DD-PBE0 on HSE06 geometries predicts that Cd on Si's site in diamond cubic Si in Fd-3m (charge -1, spin 1/2, about Cs symmetry, nucleus: Si with 3 Si at 2.32 to 2.35 Å and 1 Cd at 2.49 Å, 4.07 Å from the atom with the most spin, mean of 2 alike) (remark: sensitive to the k-mesh) has a net spin on the atom (in its Voronoi cell) of 0.043 electrons.